DFT results

Task: estimate the r2SCAN+rVV10//rev-vdW-DF2 result for CH3N(CH3)CH2C(CH3)O on Ni/Si-terminated NiSi(111) with 10.4 preadsorbed O atoms/nm² (surface cell area 1.16 nm²) (remark: the same calculation in rev-vdW-DF2 missed its lab check on clean surfaces; the surface itself rearranges; the layer rearranges into a lower form than its reference; the layer has a lower arrangement that the search missed; the search may have missed a lower arrangement of the layer; may include a further rebuilding of the surface).
Answer: E_ads (negative if bound) -3.62 eV and shift in adsorption energy vs. the clean surface (positive if weaker) -0.45 eV

Task: estimate the PBE0-D3(BJ)//ωB97X-D3(BJ) result for the polar dissociation of an isolated SiF(NH2)2 molecule to Si(NH2)2⁺ and F⁻ by electron impact (remark: not checked against measurements).
Answer: thermodynamic energy threshold E_thr at 0 K 9.42 eV

Q: What does ωB97M-V//r2SCAN+rVV10 give for the reaction N-H* + SiMe3(NEt2) → N-SiMe3* + HNEt2 (first ligand exchange) on β-Si3N4(0001) with mixed NH2 (6.0 per nm²) and NH (6.0 per nm²) termination (1.50 nm² surface cell) (remark: r2SCAN+rVV10 missed its lab check on barriers; a higher saddle may lie on the way)?
A: The activation energy with respect to the adsorbed reactant is 1.85 eV and the transition state energy with respect to the isolated reactants is 1.17 eV.

Task: estimate the r²SCAN result for interstitial H near the interface of monoclinic ZrO2(001) on amorphous SiO2 (4.7 Å into the monoclinic ZrO2 from interface 1, bonded to 1 O at charge +1, bonded to 3 Zr at charge -1, Fermi level at the VBM of monoclinic ZrO2, against H2 molecules) (remark: one site in one model; not checked against measurements).
Answer: ΔEf, charge state +1 -1.96 eV and ΔEf, charge state -1 4.45 eV

Task: estimate the RPBE//rev-vdW-DF2 result for the step Ni(CH3N(CH3)CH2C(CH3)O)* → Ni* + CH3N(CH3)CH2C(CH3)O* on the Al/Ni-terminated NiAl(110) surface.
Answer: Ea from the adsorbed reactant 1.48 eV

Q: What does CCSD(T)//PBE0-D3(BJ) give for the gas-phase reaction CH3C(NH)NH2 → NH2CNH + CH3 (remark: not checked against measurements)?
A: The heat of reaction, ΔH, at 298 K is 377.9 kJ mol⁻¹.

Task: estimate the DD-PBE0 result for F on O's site in amorphous In-Ga-Zn oxide (In:Ga:Zn = 3:1:2) (at an O site originally bonded to In at 2.07 Å, In at 2.13 Å, In at 2.15 Å) (remark: a learned potential made the glass; not checked against measurements; one site in one model; the ion has left its site, so it's more like an interstitial near a neutral vacancy).
Answer: charge-state transition level (-/+) under the CBM -0.63 eV

Task: estimate the PBEsol ΔSCF on r2SCAN+rVV10 geometries result for a surface O atom (bonded to Ir, and to B of the adsorbate; 0.8 Å above the adsorbate-free surface's top heavy atom) beside reacted B2H6 (split into B2H4 (on Ir and O) and 2 × H (on Ir)) on (2×2) phase of fcc-site O on Ir(111) at 1/4 ML coverage (adsorbed at an areal density of 0.98/nm²) (remark: its lab check passed, but had no case like this; other products may be lower).
Answer: O 1s BE (vs. EF, one-point calibration to experiment) 529.57 eV

Task: estimate the PBE0-D3(BJ)//ωB97X-D3(BJ) result for the exchange reaction SiCl4(g) + AlH3(g) → SiHCl3(g) + AlH2Cl(g) (remark: not checked against measurements).
Answer: reaction enthalpy ΔHr (298 K) -75.7 kJ mol⁻¹

Q: What does PBE0-D3(BJ)//ωB97X-D3(BJ) give for gaseous Ru(Me-amd)(CO)2 (name: dicarbonyl(N,N'-dimethylacetamidinato)ruthenium) (remark: not checked against measurements; a ground state's spin is unsure)?
A: The adiabatic ionization energy (AIE) is 7.07 eV.

Task: estimate the B3LYP-D4/C-PCM result for the intermediate in the aqueous cleavage of the Si-Si bond of SiH2(OH)-SiH2PH2 (a cluster model of phosphorus-doped silicon) by HF (3 further explicit waters, etchant at 1 mol/L, associative path; at this point: adduct).
Answer: distance between the central Si and the leaving Si 2.356 Å, d(Si–F) of the new bond 1.814 Å and angle between the newly bound group and the leaving group at the reaction center 91 degrees

Task: estimate the r²SCAN result for an Ag_i center in ferroelectric orthorhombic ZrO2 (remark: this charge state isn't settled).
Answer: minimum Ag–O interatomic distance in charge state -3 2.22 Å

Q: What does GGA-PBEsol give for tetragonal (P42/nmc) Hf0.5Zr0.5O2 with Mn on 3.12% of the cation sites and compensating vacancies on 1.56% of the O sites (stress-free, one quasi-random Zr16Hf15MnO63 cell) (remark: the same calculation in r2SCAN+rVV10 missed its lab check)?
A: The energy relative to the polar o-phase (Pca2_1) is 37.8 meV per formula unit.

Task: estimate the r2SCAN+rVV10 result for V_O near the a-HfO2/1L-WSe2 interface (2.0 Å into the amorphous HfO2 from interface 1, total charge 0, reaction: the O vacancy + H2 → 2 H on its cations) (remark: one path at one site in one model; the start was held apart, and is no minimum; the H2 is bound to the site; a doubtful saddle; no saddle lies above both ends; only H's modes are counted; not checked against measurements).
Answer: change in forward barrier height due to zero-point energy, for hydrogen 0.000 eV, zero-point energy correction to the forward activation energy, with deuterium 0.000 eV, ΔE_ZPE,rev (H) 0.013 eV, zero-point shift of the backward barrier, ²H 0.009 eV, ZPE(final state) − ZPE(initial state), H isotope -0.013 eV and zero-point energy contribution to ΔE of reaction, with deuterium -0.009 eV

Task: estimate the r²SCAN result for an O atom (bonded to 3 In and 1 Zn; to 2 In and 1 Zn without the defect; 3.45 Å from the defect) at an O vacancy (charge 0; the missing O was bonded to 1 Ga and 2 Zn; nearest metals Ga at 1.6 Å, Zn at 1.6 Å, Zn at 2.8 Å, Zn at 3.0 Å and Zn at 3.3 Å) in a-InGaZnO (In:Ga:Zn = 2:1:1) (remark: such values missed their lab check; a learned potential made the glass).
Answer: ¹⁷O quadrupolar coupling constant C_Q -1.42 MHz and asymmetry parameter η of the electric field gradient tensor 0.71

Task: estimate the HSE06 on r2SCAN+rVV10 geometries result for the SnS2/Ga2S3 heterobilayer with polar α-In2Se3-type Ga2S3 (1×1 SnS2 on the tetrahedral side of a 1×1 polar layer strained to match, P toward SnS2) (remark: not checked against measurements).
Answer: top of the valence band at 0.33 of the distance from Γ to M referred to the vacuum level above -6.028 eV, layer 1 character of the valence-band maximum (bottom layer = 1) 100 %, layer 2 character of the valence-band maximum (bottom layer = 1) 0.00 %, CBM energy at the M point referenced to the top-surface vacuum level -4.936 eV, CBM weight on layer 1 from the bottom 2 % and CBM weight on layer 2 from the bottom 98 %